According to HSE06, W on Ga's site in beta-Ga2O3 (C2/m) (charge 0, spin 3/2, on the Ga site with 6 O at a mean 2.00 Å, about Cs symmetry, nucleus: Ga with 4 O at 1.82 to 1.86 Å, 3.4 Å from the atom with the most spin, mean of 2 alike) has an e²qQ/h for ⁶⁹Ga of 18.9 MHz, a nuclear quadrupole coupling asymmetry η of 0.57, a ∫(ρ↑ − ρ↓) dV over the atom's Voronoi cell of 0.006 electrons, a spin-up minus spin-down s occupation in the atom's PAW sphere of 0.004 electrons, a p-projected spin magnetization within the atom's PAW sphere of 0.003 electrons and an integrated d spin density inside the atomic PAW sphere of 0.001 electrons.
According to rev-vdW-DF2, the dissociation of adsorbed CH2C(CH2)N into adsorbed CH2CN and CH2 on the Al-terminated NiAl(100) surface (remark: this method missed its lab check) has an E_a from the adsorbed reactant of 2.47 eV.